Simulation summary

1. VNi3Si2 (P-6m2): PET-OMat-S (machine-learned potential) enthalpy of formation -0.29 eV per atom
2. HfSnPtS6 (P3m1): r2SCAN+D3(BJ) enthalpy of formation -0.99 eV per atom
3. Zr2AgAuZn4 (Amm2): GGA-PBEsol enthalpy of formation -0.31 eV per atom
4. WCu (Pmma): GGA-PBEsol enthalpy of formation 0.34 eV per atom
5. LuPd4 (I4/m): BEEF-vdW enthalpy of formation -0.67 eV per atom
6. SnGeSe2 (Fd-3m): PET-OMAD-S (machine-learned potential) enthalpy of formation -0.34 eV per atom
7. PdO2F (C2221): RPA@r2SCAN (remark: doubtful: it includes the strain energy of another functional's geometry) enthalpy of formation -0.39 eV per atom
8. CaPdAl6 (P4/mmm): WC enthalpy of formation -0.39 eV per atom
9. CdBeTiSe4 (I-4): GGA-PBEsol enthalpy of formation -0.69 eV per atom
10. CoVAl (I4mm): BEEF-vdW enthalpy of formation -0.32 eV per atom
11. Pb6Se5Te (P-3m1): PET-OMAD-S (machine-learned potential) enthalpy of formation -0.50 eV per atom
12. PbZn2SnTe4 (Pmmm): revTPSS (remark: doubtful: it includes the strain energy of another functional's geometry) enthalpy of formation -0.16 eV per atom
13. ordered Cu2PbSe0.5S0.5Te2 (Cm): LDA (remark: doubtful: it includes the strain energy of another functional's geometry) enthalpy of formation -0.10 eV per atom
14. UGeS (P4/nmm): GGA-PBEsol enthalpy of formation -1.00 eV per atom
15. Ti2NbAl5 (I4/mmm): TM enthalpy of formation -0.41 eV per atom
16. La2CI2 (P-3m1): HSE06+D3(BJ) enthalpy of formation -1.27 eV per atom
17. BaSrTe2 (P4/mmm): SCAN enthalpy of formation -1.98 eV per atom
18. ordered In0.8Al0.2P0.4As0.6 (R3m): GGA-PBEsol enthalpy of formation -0.24 eV per atom
19. Mg3La3Pt2Ag (P-62m): PET-OMat-S (machine-learned potential) enthalpy of formation -0.70 eV per atom
20. In3CuAl3Ge2 (P-62m): r²SCAN enthalpy of formation 0.09 eV per atom
21. Sc3Au2Zn2Sn2 (Cm): GGA-PBEsol enthalpy of formation -0.62 eV per atom
22. CdSb2 (I4122): LDA (remark: doubtful: it includes the strain energy of another functional's geometry) enthalpy of formation 0.06 eV per atom
23. LuV2 (P6/mmm): HSE enthalpy of formation 0.43 eV per atom
24. ordered Zr0.5Ti0.5S2 (I-4): GGA-PBEsol enthalpy of formation -1.12 eV per atom
25. CuAlSeS (P-4): SCAN+rVV10 (remark: doubtful: it includes the strain energy of another functional's geometry) enthalpy of formation -0.86 eV per atom
26. CuNiCo2O4 (P2/m): GGA-PBEsol enthalpy of formation -0.94 eV per atom
27. MoCo2Al (Fm-3m): TM enthalpy of formation -0.24 eV per atom
28. Zr4RuAlC2 (P-6m2): PET-MAD-S 1.6 (machine-learned potential) enthalpy of formation -0.68 eV per atom
29. VMnFe4 (F-43m): PET-OMat-S (machine-learned potential) enthalpy of formation 0.01 eV per atom
30. PbGe2SSe2 (P3m1): SOGGA11 enthalpy of formation -0.24 eV per atom
31. VMnCo4Ga2 (R3m), R3m site ordering, fraction of unlike pairs = 75%: r²SCAN (remark: doubtful) enthalpy of formation -0.28 eV per atom
32. Sr2HfPt4Ga3 (P-4m2): HSE (remark: doubtful: it includes the strain energy of another functional's geometry) enthalpy of formation -0.95 eV per atom